At the ωB97X-D3(BJ) level, gaseous NiOF⁺ (quintet, cation of: fluorooxonickel) (remark: a ground state's spin is unsure) shows an internuclear separation R(Ni–O) of 1.857 Å, an internuclear separation R(Ni–F) of 1.681 Å and an angle subtended at Ni by F and O of 147 °.
At the ωB97X-D3(BJ) level, gaseous Ni(OH)⁺ (triplet, cation of: hydroxonickel) shows an internuclear separation R(Ni–O) of 1.692 Å.